{"compound": "VS2", "space_group": "Pa-3", "system": "(001) in-plane biaxial strain of +2%, no out-of-plane cell relaxation", "method": "revPBE", "remark": "doubtful", "mean density of states in a window of roughly ±0.4 eV centred on EF [states/eV per atom]": 0.944, "spin polarization P close to the Fermi level [%]": 47.56}
{"compound": "Fe", "space_group": "I4/mmm", "system": "under uniaxial strain of +2.4% in the [001] direction", "method": "PBEsol", "mean density of states in a window of roughly ±0.4 eV centred on EF [states/eV per atom]": 1.224, "maximum zone-centre vibrational frequency of the computational cell [cm⁻¹]": 277.8, "maximum site-projected spin moment [μB]": 1.516, "total energy per atom referenced to zero strain [meV atom⁻¹]": 2.320, "axial stress under uniaxial loading (tensile positive) [GPa]": 5.114, "experimental value": "unstrained Fe (γ (fcc), Fm-3m): ordered moment = 0.7 μB (for Fe, approximate, metastable γ-Fe at low temperature)"}
{"compound": "CoPd3Cu2Sn6", "space_group": "P-3m1", "method": "PBEsol", "mean density of states in a window of roughly ±0.4 eV centred on EF [states/eV per atom]": 0.498}
{"compound": "CuNi2O3", "space_group": "C2/m", "method": "PBE", "mean density of states in a window of roughly ±0.4 eV centred on EF [states/eV per atom]": 0.447, "spin polarization P close to the Fermi level [%]": -8.19, "maximum site-projected spin moment [μB]": 1.296}
{"compound": "TiNi15Al4", "space_group": "P4/mmm", "system": "+1.5% biaxial strain in the (110) plane", "method": "LDA", "remark": "doubtful", "mean density of states in a window of roughly ±0.4 eV centred on EF [states/eV per atom]": 0.815}
{"compound": "Ti6CN5", "space_group": "C2/m", "system": "(001) in-plane biaxial strain of +3%, no out-of-plane cell relaxation", "method": "PBEsol", "mean density of states in a window of roughly ±0.4 eV centred on EF [states/eV per atom]": 0.418}
{"compound": "TiMo4Cr3N8", "space_group": "P3m1", "system": "under biaxial strain of -4.5% in the (0001) plane", "method": "PBEsol", "mean density of states in a window of roughly ±0.4 eV centred on EF [states/eV per atom]": 0.465, "total energy per atom referenced to zero strain [meV atom⁻¹]": 91.49, "mean biaxial stress (tension positive) [GPa]": -38.58}
{"compound": "CoIn3", "space_group": "P42/mnm", "system": "under biaxial strain of +0.75% in the (001) plane", "method": "AM05", "mean density of states in a window of roughly ±0.4 eV centred on EF [states/eV per atom]": 0.447}
{"compound": "Sn3As4", "space_group": "P63/m", "method": "r2SCAN", "mean density of states in a window of roughly ±0.4 eV centred on EF [states/eV per atom]": 0.276}
{"compound": "CuO", "space_group": "P63/mmc", "system": "under biaxial strain of +3% in the (0001) plane", "method": "LDA", "remark": "doubtful: it relaxed to a cell whose proportions differ from the given one's by over 8%", "mean density of states in a window of roughly ±0.4 eV centred on EF [states/eV per atom]": 1.038, "total energy per atom referenced to zero strain [meV atom⁻¹]": 26.36, "mean biaxial stress (tension positive) [GPa]": 11.76}
{"compound": "Ag3CdNiSe4", "space_group": "P-43m", "system": "magnetic ordering: ferromagnetic", "method": "RPBE", "mean density of states in a window of roughly ±0.4 eV centred on EF [states/eV per atom]": 0.762, "spin polarization P close to the Fermi level [%]": -24.47, "maximum site-projected spin moment [μB]": 0.980}
{"compound": "ordered Zr0.25Ti0.75Si2", "space_group": "Amm2", "system": "under uniaxial strain of +0.8% in the [010] direction", "method": "r2SCAN", "mean density of states in a window of roughly ±0.4 eV centred on EF [states/eV per atom]": 0.269, "total energy per atom referenced to zero strain [meV atom⁻¹]": 0.613, "axial stress under uniaxial loading (tensile positive) [GPa]": 1.837}